Relaxed structures from a DFT study of these cases:
- an O vacancy with added 2 H near the interface of orthorhombic Hf0.5Zr0.5O2(100) on amorphous SiO2
- an O vacancy near the interface of orthorhombic Hf0.5Zr0.5O2(100) on amorphous SiO2

They can include metastable forms and reference structures, such as a clean host or a free molecule. Learned potentials proposed many of the starting structures, and made any amorphous part.

A periodic cell (H2Hf25O173Si37Zr25, charge +2), relaxed in r2SCAN:
262
Lattice="11.3069 0 0 0.0483 11.343 0 0 0 25.8547" pbc="T T T"
O 11.185 10.263 0.031
O 2.876 5.99 0.138
O 6.743 1.038 0.169
O 4.95 7.636 0.198
O 9.313 1.852 0.282
O 0.345 6.755 0.305
O 7.27 8.814 0.251
O 4.87 4.069 0.42
O 2.449 10.893 0.365
Zr 2.444 1.816 0.943
Zr 9.131 4.086 0.928
Hf 1.097 4.953 0.93
Hf 3.555 9.255 1.004
Zr 11.303 8.586 1.162
Zr 4.654 5.822 1.251
Zr 6.847 10.663 1.271
Hf 10.48 0.587 1.431
Hf 5.931 2.741 1.361
Hf 8.241 7.367 1.384
O 8.815 10.707 1.749
O 4.268 1.558 1.797
O 10.938 3.655 1.83
O 6.605 6.154 1.843
O 1.872 8.417 1.873
O 7.715 3.287 2.43
O 5.347 10.068 2.431
O 0.955 1.059 2.474
O 2.056 3.374 2.466
O 9.934 7.895 2.542
O 8.918 5.575 2.573
O 4.188 7.892 2.629
O 3.248 5.555 2.651
O 11.064 10.205 2.684
O 6.51 0.996 2.757
O 0.733 6.089 2.925
O 5.317 3.967 3.033
O 7.504 8.635 2.967
O 9.811 1.585 3.122
O 3.033 10.705 3.067
Zr 4.62 0.479 3.616
Zr 0.293 2.818 3.609
Zr 7.079 5.073 3.625
Zr 2.453 7.302 3.581
Zr 9.29 9.665 3.698
Hf 5.66 8.57 3.944
Hf 7.973 1.783 4.011
Hf 3.453 4.043 4.001
Hf 10.333 6.267 3.985
Hf 1.272 10.865 3.981
O 3.535 1.948 4.511
O 10.364 4.205 4.523
O 5.842 6.505 4.462
O 1.271 8.765 4.485
O 8.111 11.062 4.537
O 9.603 8.052 5.035
O 0.537 1.257 5.066
O 7.322 3.518 5.06
O 2.795 5.787 5.111
O 5.091 10.32 5.079
O 1.711 3.522 5.247
O 8.496 5.781 5.196
O 3.957 8.077 5.245
O 10.734 10.354 5.271
O 6.216 1.258 5.367
O 4.695 4.214 5.736
O 0.229 6.487 5.704
O 6.977 8.779 5.67
O 9.198 1.974 5.772
O 2.476 11.04 5.771
Zr 4.604 6.333 6.242
Zr 0.14 8.59 6.222
Zr 2.354 1.767 6.304
Zr 9.144 4.04 6.267
Zr 6.897 10.845 6.276
Hf 8.148 7.371 6.531
Hf 10.405 0.596 6.606
Hf 5.852 2.843 6.649
Hf 1.423 5.107 6.632
Hf 3.698 9.667 6.626
O 6.46 6.16 7.083
O 1.987 8.517 7.125
O 10.989 3.991 7.187
O 8.722 10.776 7.177
O 4.172 1.679 7.274
O 9.942 7.89 7.594
O 0.849 1.104 7.654
O 7.619 3.418 7.704
O 3.205 5.631 7.701
O 8.808 5.638 7.821
O 4.36 7.967 7.835
O 5.471 10.223 7.773
O 11.099 10.162 7.817
O 2.044 3.364 7.947
O 6.56 1.128 8.031
O 0.821 6.227 8.347
O 7.554 8.456 8.274
O 9.769 1.819 8.423
O 5.283 3.916 8.463
O 3.121 10.761 8.462
Zr 9.312 9.575 8.788
Zr 0.203 2.869 8.931
Zr 6.953 5.224 8.874
Zr 2.574 7.418 8.856
Zr 4.802 0.597 9.086
Hf 10.282 6.311 9.111
Hf 1.245 10.799 9.169
Hf 7.898 2.002 9.269
Hf 3.459 4.022 9.342
Hf 5.732 8.716 9.275
O 5.753 6.64 9.661
O 1.26 8.734 9.653
O 8.579 0.081 9.831
O 10.28 4.292 9.85
O 3.579 1.961 10.061
O 9.722 8.041 10.147
O 0.532 1.18 10.171
H 7.965 10.832 10.233
O 2.772 5.796 10.268
O 8.413 5.995 10.371
O 10.747 10.268 10.389
O 7.413 3.665 10.456
O 3.92 8.185 10.479
O 5.167 10.404 10.529
O 1.615 3.521 10.628
O 6.298 1.397 10.678
O 7.407 9.273 10.662
O 0.03 6.479 11.019
O 4.76 4.332 11.068
O 2.236 10.867 11.138
H 9.267 2.258 11.2
Zr 4.465 6.428 11.437
Zr 0.188 8.577 11.431
Zr 2.163 1.575 11.545
Zr 9.049 4.405 11.534
Hf 10.142 0.399 11.636
Hf 8.292 7.667 11.648
Hf 1.296 5.244 11.87
Hf 5.916 3.023 12.132
O 6.443 6.696 12.066
Zr 6.632 10.774 12.12
O 1.888 8.214 12.274
Hf 3.329 9.571 12.35
O 8.41 0.043 12.46
O 10.844 4.023 12.523
O 0.272 1.54 12.643
O 9.819 8.297 12.806
O 3.061 5.847 12.851
O 8.799 5.97 12.948
O 3.391 1.018 13.039
O 10.945 10.405 12.979
O 4.582 7.883 13.129
O 6.002 1.266 13.245
O 7.382 4.02 13.205
O 7.133 8.81 13.181
O 1.877 3.351 13.285
Si 6.128 7.577 13.449
O 5.038 10.425 13.412
Si 0.265 2.928 13.453
O 4.513 3.416 13.584
O 0.828 5.892 13.757
Si 4.67 0.603 13.952
Si 10.29 9.325 14.011
Si 7.813 5.369 14.117
O 2.558 9.936 14.144
Si 2.296 6.183 14.33
Si 3.152 3.566 14.414
O 6.631 6.457 14.532
O 0.244 8.685 14.763
O 10.996 2.748 14.891
O 9.128 9.603 15.097
O 2.919 4.959 15.187
O 2.532 7.518 15.175
Si 1.796 8.967 15.173
O 2.783 2.432 15.511
O 8.632 5.082 15.461
O 4.66 0.769 15.557
O 0.292 0.331 15.964
Si 11 1.807 16.211
O 9.494 7.396 16.444
Si 3.985 1.946 16.484
O 9.44 1.639 16.584
O 4.949 3.257 16.611
Si 9.155 8.977 16.627
Si 9.37 5.813 16.736
O 1.697 9.577 16.677
O 10.755 5.029 17.031
Si 0.486 10.545 17.148
O 0.497 2.652 17.324
O 7.42 3.12 17.331
O 7.726 9.164 17.404
O 10.382 9.744 17.368
Si 5.977 3.64 17.809
Si 8.636 2.219 17.862
O 3.546 1.501 17.97
Si 11.042 3.842 18.122
O 8.581 5.603 18.105
O 6.047 5.215 18.199
O 0.769 0.022 18.497
O 8.042 0.97 18.675
O 9.683 3.142 18.701
Si 7.044 8.941 18.897
Si 7.309 5.848 19.04
O 5.515 2.781 19.095
O 5.432 9.071 19.172
O 0.655 4.361 19.313
O 7.317 7.42 19.327
Si 4.205 1.891 19.422
O 1.269 6.927 19.679
O 7.77 9.989 19.885
Si 8.419 0.093 19.975
Si 0.289 10.973 19.98
O 0.534 9.396 20.062
O 10.043 11.28 20.099
O 4.685 0.553 20.158
O 7.463 5.071 20.439
Si 1.15 5.46 20.359
O 3.065 8.757 20.427
O 3.265 2.68 20.487
Si 1.53 8.259 20.57
Si 4.673 8.804 20.605
O 2.611 5.13 20.939
O 0.985 0.458 21.132
O 5.064 4.405 21.236
O 7.94 0.908 21.256
O 5.183 7.444 21.333
Si 3.553 3.956 21.477
O 0.154 5.536 21.638
Si 4.683 0.159 21.736
Si 6.577 4.63 21.716
O 5.08 9.937 21.696
O 1.049 7.954 22.096
O 7.196 3.266 22.294
O 3.253 0.387 22.394
Si 7.214 1.668 22.44
Si 1.687 0.652 22.557
O 5.726 1.059 22.581
O 6.512 5.79 22.849
Si 0.436 6.623 22.809
Si 5.466 7.029 22.874
O 3.37 3.723 23.077
O 1.41 2.131 23.161
O 4.088 6.68 23.636
O 10.389 6.756 23.676
O 6.172 8.234 23.726
O 1.206 10.92 23.667
O 8.089 1.383 23.782
O 1.6 6.194 23.837
Si 2.519 2.846 24.138
Si 2.817 6.92 24.633
O 3.327 1.723 24.968
O 2.648 8.45 25.149
Si 5.895 8.667 25.233
Si 7.934 1.876 25.281
Si 10.194 6.42 25.257
Si 1.139 11.09 25.251
O 1.881 3.559 25.507
O 10.697 4.769 25.516
O 5.219 10.088 25.642
O 7.441 3.378 25.652
O 0.606 1.213 25.799
O 8.65 5.87 25.811
O 9.688 7.967 25.851

A periodic cell (H2Hf25O173Si37Zr25, charge +2), relaxed in r2SCAN:
262
Lattice="11.3069 0 0 0.0483 11.343 0 0 0 25.8547" pbc="T T T"
O 11.172 10.277 0.029
O 2.869 6.003 0.141
O 6.729 1.061 0.182
O 4.944 7.648 0.196
O 7.261 8.83 0.237
O 9.299 1.882 0.297
O 0.332 6.765 0.312
O 4.861 4.092 0.42
O 2.436 10.907 0.361
Zr 2.423 1.831 0.932
Zr 9.114 4.107 0.937
Hf 1.091 4.962 0.919
Hf 3.545 9.267 0.988
Zr 11.288 8.6 1.159
Zr 4.637 5.84 1.259
Zr 6.83 10.671 1.259
Hf 10.462 0.605 1.429
Hf 5.912 2.762 1.367
Hf 8.229 7.387 1.375
O 8.802 10.727 1.738
O 4.247 1.58 1.785
O 10.919 3.683 1.836
O 6.588 6.19 1.853
O 1.854 8.439 1.869
O 7.692 3.307 2.445
O 5.302 10.075 2.377
O 0.929 1.082 2.476
O 2.033 3.394 2.457
O 9.913 7.913 2.543
O 3.206 5.579 2.643
O 8.895 5.599 2.585
O 4.157 7.896 2.62
O 11.047 10.22 2.683
O 6.479 1.01 2.776
O 0.705 6.117 2.945
O 7.483 8.676 2.943
O 5.292 4.008 3.027
O 2.996 10.726 3.046
O 9.79 1.605 3.128
Zr 4.569 0.492 3.594
Zr 0.263 2.842 3.61
Zr 7.059 5.105 3.631
Zr 2.41 7.326 3.584
Zr 9.285 9.676 3.688
Hf 5.638 8.567 3.9
Hf 7.951 1.803 4.022
Hf 3.419 4.08 3.99
Hf 10.307 6.289 4.003
Hf 1.246 10.883 3.985
O 3.533 1.993 4.498
O 10.332 4.227 4.536
O 5.81 6.516 4.463
O 1.245 8.791 4.505
O 8.107 11.076 4.507
O 5.085 10.317 4.996
O 0.527 1.282 5.069
O 7.299 3.552 5.073
O 2.766 5.815 5.123
O 9.579 8.079 5.051
O 1.687 3.552 5.243
O 8.474 5.811 5.228
O 3.938 8.094 5.235
O 10.716 10.382 5.286
O 6.242 1.279 5.424
O 6.962 8.756 5.636
O 4.684 4.269 5.719
O 0.19 6.513 5.727
O 2.494 11.091 5.733
O 9.185 2.004 5.784
Zr 6.877 10.79 6.195
Zr 2.325 1.804 6.286
Zr 9.126 4.059 6.294
Zr 4.579 6.374 6.26
Zr 0.085 8.616 6.264
Hf 10.385 0.62 6.622
Hf 5.83 2.934 6.605
Hf 8.139 7.395 6.577
Hf 3.664 9.67 6.582
Hf 1.389 5.139 6.652
O 6.435 6.198 7.116
O 1.942 8.551 7.13
O 4.21 1.723 7.209
O 10.969 3.99 7.193
O 8.676 10.819 7.184
O 0.839 1.134 7.647
O 9.897 7.93 7.643
O 5.399 10.243 7.64
O 7.595 3.367 7.747
O 3.173 5.661 7.712
O 4.304 7.987 7.849
O 2.038 3.39 7.942
O 8.77 5.655 7.865
O 11.034 10.214 7.857
O 6.643 0.974 8.138
O 7.516 8.57 8.297
O 5.261 3.931 8.447
O 0.776 6.255 8.368
O 3.05 10.817 8.401
O 9.786 1.799 8.475
H 7.087 0.201 8.556
Zr 6.924 5.238 8.924
Zr 2.528 7.455 8.879
Zr 9.222 9.715 8.9
Zr 4.616 0.638 8.997
Zr 0.216 2.914 8.962
Hf 10.225 6.401 9.168
Hf 1.194 10.846 9.181
Hf 5.712 8.741 9.274
Hf 8.004 2.059 9.393
Hf 3.438 4.087 9.361
O 5.722 6.648 9.687
O 1.229 8.784 9.661
O 8.286 0.035 9.942
O 10.257 4.311 9.86
O 3.508 2 10.016
O 0.553 1.226 10.185
O 9.649 8.139 10.212
O 2.746 5.859 10.286
O 5.208 10.515 10.255
O 8.41 6.037 10.428
O 10.717 10.349 10.401
O 7.427 3.723 10.499
O 3.927 8.251 10.532
O 1.608 3.575 10.639
O 6.24 1.543 10.692
O 7.125 9.073 10.876
O 4.718 4.346 11.05
O 11.293 6.515 11.043
O 2.279 10.888 11.138
H 9.242 2.248 11.161
Zr 4.468 6.455 11.471
Zr 0.161 8.626 11.459
Zr 2.177 1.592 11.571
Zr 9.055 4.457 11.586
Hf 10.126 0.412 11.696
Zr 6.766 11.063 11.711
Hf 8.237 7.659 11.823
Hf 1.277 5.288 11.891
Hf 5.919 3.105 12.183
O 6.409 6.485 12.162
O 1.871 8.222 12.272
Hf 3.376 9.539 12.335
O 10.858 4.022 12.543
O 8.461 0.01 12.573
O 0.279 1.546 12.663
O 3.049 5.841 12.874
O 9.883 8.274 12.871
O 3.487 1.061 12.992
O 8.8 5.935 13.046
O 11.001 10.387 12.972
O 5.179 10.46 13.081
O 6.098 1.333 13.203
O 7.496 3.918 13.245
O 4.624 7.831 13.183
O 1.896 3.338 13.302
Si 0.283 2.934 13.48
O 7.282 8.439 13.489
O 4.538 3.487 13.608
Si 6.125 7.359 13.576
Si 4.8 0.554 13.826
O 0.824 5.892 13.792
Si 10.354 9.324 14.048
Si 7.832 5.259 14.2
O 2.699 9.907 14.162
Si 3.172 3.55 14.437
Si 2.3 6.161 14.362
O 6.515 6.154 14.629
O 0.335 8.726 14.79
O 11.02 2.729 14.917
O 9.22 9.635 15.145
O 2.893 4.925 15.224
O 2.576 7.493 15.199
Si 1.892 8.966 15.192
O 4.744 0.682 15.444
O 2.857 2.368 15.492
O 8.704 5.031 15.519
O 0.363 0.308 15.974
Si 11.053 1.774 16.232
Si 4.09 1.848 16.408
O 5.046 3.17 16.548
O 9.545 7.383 16.453
O 9.503 1.57 16.625
Si 9.226 8.969 16.652
O 1.801 9.581 16.695
Si 9.434 5.802 16.768
O 10.822 5.024 17.067
Si 0.566 10.522 17.159
O 0.549 2.632 17.336
O 7.493 3.095 17.316
O 7.798 9.161 17.434
O 10.474 9.704 17.397
Si 6.035 3.599 17.765
O 3.656 1.411 17.904
Si 8.684 2.184 17.877
Si 11.09 3.816 18.139
O 8.647 5.601 18.14
O 6.102 5.176 18.153
O 0.843 0.002 18.509
O 8.043 0.965 18.704
O 9.73 3.112 18.711
Si 7.078 8.928 18.907
Si 7.337 5.824 19.026
O 5.555 2.76 19.057
O 5.463 9.077 19.177
O 0.691 4.324 19.341
O 7.31 7.395 19.316
Si 4.25 1.859 19.37
O 1.28 6.909 19.684
O 7.798 9.966 19.913
Si 8.444 0.074 19.987
Si 0.317 10.96 19.974
O 0.544 9.381 20.079
O 10.072 11.276 20.055
O 4.718 0.543 20.154
O 3.287 2.668 20.409
O 7.475 5.055 20.431
Si 1.17 5.444 20.369
O 3.08 8.745 20.408
Si 1.548 8.243 20.57
Si 4.688 8.799 20.599
O 2.633 5.116 20.943
O 0.99 0.45 21.136
O 5.083 4.365 21.209
O 7.996 0.873 21.292
O 5.188 7.436 21.327
Si 3.571 3.92 21.435
O 0.169 5.524 21.646
Si 4.693 0.156 21.731
Si 6.587 4.607 21.702
O 5.069 9.929 21.704
O 1.08 7.937 22.1
O 7.218 3.248 22.281
O 3.265 0.412 22.386
Si 7.237 1.652 22.443
Si 1.694 0.653 22.555
O 5.748 1.044 22.574
O 6.502 5.764 22.839
Si 0.444 6.616 22.811
Si 5.467 7.011 22.865
O 3.385 3.681 23.039
O 1.4 2.13 23.158
O 4.087 6.674 23.633
O 10.394 6.763 23.673
O 6.178 8.211 23.72
O 1.215 10.921 23.666
O 8.09 1.387 23.803
O 1.596 6.181 23.851
Si 2.518 2.848 24.121
Si 2.816 6.922 24.627
O 3.316 1.732 24.968
O 2.642 8.454 25.137
Si 5.887 8.672 25.216
Si 1.126 11.101 25.247
Si 7.92 1.897 25.292
Si 10.185 6.43 25.254
O 1.874 3.575 25.487
O 10.681 4.779 25.517
O 5.211 10.096 25.607
O 7.425 3.398 25.661
O 0.589 1.225 25.793
O 8.638 5.885 25.812
O 9.679 7.979 25.844

A periodic cell (H2Hf25O173Si37Zr25, charge +2), relaxed in r2SCAN:
262
Lattice="11.3069 0 0 0.0483 11.343 0 0 0 25.8547" pbc="T T T"
O 11.177 10.284 0.023
O 6.728 1.065 0.151
O 2.865 6.012 0.151
O 4.94 7.654 0.202
O 7.258 8.834 0.247
O 9.3 1.878 0.285
O 0.327 6.768 0.312
O 4.862 4.098 0.413
O 2.439 10.917 0.364
Zr 2.433 1.839 0.929
Zr 9.114 4.112 0.923
Hf 1.085 4.959 0.904
Hf 3.549 9.283 1.008
Zr 11.295 8.607 1.156
Zr 4.642 5.844 1.257
Zr 6.834 10.688 1.25
Hf 10.467 0.607 1.421
Hf 5.919 2.766 1.35
Hf 8.232 7.392 1.379
O 8.803 10.727 1.734
O 4.258 1.58 1.778
O 10.918 3.683 1.822
O 6.592 6.185 1.848
O 1.86 8.439 1.872
O 7.699 3.315 2.428
O 2.037 3.41 2.438
O 5.329 10.088 2.398
O 0.939 1.088 2.468
O 9.923 7.918 2.541
O 8.901 5.602 2.576
O 4.17 7.913 2.628
O 6.5 1.02 2.738
O 3.241 5.582 2.665
O 11.05 10.226 2.675
O 0.718 6.112 2.938
O 5.302 3.99 3.027
O 7.493 8.657 2.963
O 3.014 10.723 3.045
O 9.796 1.61 3.118
Zr 4.601 0.509 3.596
Zr 0.275 2.847 3.594
Zr 7.059 5.105 3.626
Zr 2.43 7.319 3.58
Zr 9.28 9.685 3.69
Hf 5.647 8.582 3.924
Hf 7.957 1.811 4
Hf 3.432 4.069 4.001
Hf 10.314 6.294 3.986
Hf 1.259 10.887 3.969
O 3.484 1.973 4.468
O 10.333 4.225 4.52
O 5.822 6.521 4.467
O 1.251 8.785 4.489
O 8.097 11.092 4.508
O 9.585 8.08 5.044
O 5.072 10.33 5.024
O 0.509 1.282 5.057
O 7.307 3.549 5.069
O 2.761 5.811 5.129
O 1.677 3.554 5.237
O 8.472 5.82 5.209
O 3.946 8.086 5.242
O 6.181 1.29 5.325
O 10.716 10.38 5.262
O 4.68 4.247 5.725
O 0.183 6.498 5.723
O 6.962 8.793 5.661
O 2.458 11.067 5.743
O 9.165 1.999 5.794
Zr 0.115 8.611 6.225
Zr 6.867 10.863 6.223
Zr 2.302 1.798 6.277
Zr 9.131 4.08 6.266
Zr 4.58 6.351 6.255
Hf 10.378 0.611 6.598
Hf 5.856 2.882 6.624
Hf 8.124 7.405 6.557
Hf 3.668 9.67 6.591
Hf 1.387 5.129 6.651
O 6.439 6.202 7.11
O 1.955 8.517 7.12
O 4.145 1.732 7.176
O 10.953 3.961 7.199
O 8.698 10.793 7.151
O 9.915 7.927 7.625
O 0.812 1.142 7.661
O 7.635 3.429 7.729
O 3.171 5.652 7.714
O 5.427 10.244 7.664
O 8.786 5.675 7.848
O 11.096 10.194 7.804
O 2.013 3.392 7.944
O 4.304 7.981 7.855
O 6.534 1.167 7.976
O 7.531 8.531 8.319
O 5.277 3.93 8.445
O 0.773 6.247 8.366
O 3.059 10.812 8.39
O 9.744 1.717 8.531
Zr 9.317 9.621 8.797
Zr 4.706 0.661 8.944
Zr 6.942 5.24 8.909
Zr 2.526 7.445 8.876
Zr 0.2 2.894 8.964
H 7.346 11.087 8.986
Hf 10.229 6.374 9.169
Hf 1.224 10.854 9.167
Hf 7.891 2.025 9.264
Hf 3.443 4.072 9.338
Hf 5.709 8.716 9.28
O 1.208 8.797 9.648
O 5.713 6.624 9.687
O 8 11.159 9.7
O 10.28 4.314 9.856
O 3.518 1.982 9.972
O 0.558 1.221 10.222
O 9.635 8.121 10.212
O 2.752 5.841 10.278
O 5.165 10.497 10.258
O 8.413 5.998 10.426
O 10.636 10.394 10.353
O 7.428 3.676 10.463
O 3.905 8.224 10.534
O 6.212 1.497 10.644
O 1.619 3.562 10.633
O 7.016 8.979 10.946
O 11.309 6.524 11.036
O 4.71 4.309 11.052
H 9.274 2.214 11.151
O 2.256 10.878 11.153
Zr 0.146 8.63 11.434
Zr 4.482 6.428 11.462
Zr 2.237 1.606 11.551
Zr 9.066 4.395 11.567
Hf 10.29 0.449 11.733
Zr 6.692 10.991 11.698
Hf 8.231 7.614 11.827
Hf 1.291 5.287 11.878
Hf 5.937 3.074 12.156
O 6.414 6.425 12.172
O 8.488 0.029 12.27
O 1.84 8.222 12.271
Hf 3.365 9.514 12.322
O 10.891 3.993 12.523
O 0.404 1.541 12.74
O 3.051 5.853 12.863
O 9.884 8.262 12.86
O 3.531 1.08 12.977
O 8.815 5.889 13.028
O 11.005 10.374 12.991
O 5.161 10.432 13.112
O 6.127 1.289 13.179
O 7.519 3.869 13.23
O 4.64 7.805 13.177
O 1.958 3.381 13.291
Si 0.356 2.964 13.496
O 7.3 8.374 13.52
O 4.601 3.486 13.616
Si 6.13 7.306 13.584
Si 4.817 0.547 13.83
O 0.836 5.869 13.796
Si 10.353 9.29 14.049
O 2.683 9.903 14.148
Si 7.847 5.216 14.188
Si 3.227 3.571 14.432
Si 2.311 6.163 14.357
O 6.522 6.093 14.629
O 0.328 8.704 14.802
O 11.076 2.777 14.93
O 9.213 9.632 15.13
O 2.947 4.946 15.218
O 2.578 7.496 15.195
Si 1.887 8.966 15.19
O 4.761 0.691 15.445
O 2.881 2.385 15.477
O 8.729 5.014 15.507
O 0.37 0.328 15.966
Si 11.082 1.802 16.23
Si 4.101 1.857 16.407
O 9.536 7.384 16.446
O 9.523 1.613 16.594
O 5.057 3.176 16.553
Si 9.217 8.971 16.642
O 1.793 9.592 16.688
Si 9.439 5.799 16.76
O 10.832 5.035 17.074
Si 0.557 10.535 17.15
O 0.572 2.645 17.349
O 7.501 3.098 17.319
O 7.791 9.167 17.422
O 10.464 9.717 17.379
Si 6.045 3.599 17.773
O 3.658 1.418 17.899
Si 8.704 2.192 17.863
Si 11.102 3.828 18.146
O 8.645 5.598 18.13
O 6.104 5.174 18.166
O 0.819 0.02 18.5
O 8.088 0.948 18.669
O 9.742 3.116 18.71
Si 7.079 8.934 18.9
Si 7.344 5.829 19.026
O 5.568 2.748 19.059
O 5.466 9.079 19.176
O 7.318 7.402 19.304
Si 4.254 1.859 19.368
O 0.696 4.335 19.352
O 1.296 6.915 19.687
O 7.803 9.972 19.902
Si 8.454 0.077 19.977
Si 0.323 10.964 19.974
O 4.708 0.538 20.149
O 0.562 9.386 20.056
O 10.078 11.267 20.096
O 3.296 2.675 20.406
O 7.488 5.073 20.438
Si 1.18 5.453 20.377
O 3.09 8.756 20.419
Si 1.558 8.253 20.57
Si 4.698 8.805 20.604
O 2.642 5.122 20.949
O 1.015 0.45 21.125
O 5.095 4.375 21.198
O 7.976 0.902 21.254
O 5.196 7.442 21.333
Si 3.584 3.926 21.433
Si 4.702 0.159 21.729
Si 6.594 4.622 21.704
O 0.178 5.538 21.652
O 5.092 9.935 21.704
O 1.077 7.956 22.098
O 7.225 3.264 22.284
O 3.276 0.404 22.393
Si 7.24 1.667 22.429
Si 1.706 0.654 22.552
O 5.751 1.062 22.565
O 6.501 5.772 22.846
Si 0.448 6.634 22.815
Si 5.467 7.021 22.874
O 3.404 3.684 23.036
O 1.415 2.134 23.147
O 4.086 6.687 23.641
O 10.394 6.781 23.671
O 6.178 8.221 23.729
O 1.219 10.928 23.663
O 8.103 1.391 23.781
O 1.598 6.203 23.856
Si 2.53 2.852 24.114
Si 2.818 6.938 24.64
O 3.326 1.737 24.964
O 2.641 8.468 25.151
Si 5.885 8.678 25.226
Si 1.133 11.108 25.245
Si 7.927 1.899 25.272
Si 10.183 6.441 25.25
O 1.88 3.582 25.473
O 10.679 4.785 25.501
O 7.432 3.401 25.642
O 5.21 10.102 25.619
O 0.595 1.233 25.788
O 8.639 5.895 25.808
O 9.679 7.989 25.845
